Simulation summary

the reaction Ru(cymene)(chd)* → Ru(cyclo[C(C(CH3)2)CHCHC(CH3)CHCH])(chd)* + H* on Ru(0001) precovered with 7.5 O per nm² (1.59 nm² cell, chd: 1,3-cyclohexadiene, cymene: p-cymene) was studied in harmonic transition-state theory on RPBE//rev-vdW-DF2 (remark: any barrier to entering the layer is left out; may be too fast, as any rise to the separated fragments isn't counted), where its log10 of the reactive sticking probability at 300 °C, assuming no blocking by the layer equals -16.8.